Simulation summary

beta-HgS(110) surface [F-43m], 12.5 Å film by PBEsol → surface formation energy 0.25 J m⁻²
hcp Ag [P63/mmc], (0001) surface, 4.7 Å film by RPBE (remark: doubtful: it includes the strain energy of another functional's geometry) → surface formation energy 0.55 J m⁻²; vs expt.: Ag (Fm-3m): mean surface energy = 1.13 J/m²
wurtzite GaP [P63mc], (10-10) surface, 13.3 Å film by PET-OMat-S (machine-learned potential) → surface formation energy 0.65 J m⁻²; vs expt.: GaP (zinc-blende, F-43m): surface energy = 1.9 J/m² ((110) face)
BaSi(001) surface [Cmcm], 8.2 Å film by PBE+D3(BJ) (remark: doubtful: it includes the strain energy of another functional's geometry) → surface formation energy 0.74 J m⁻²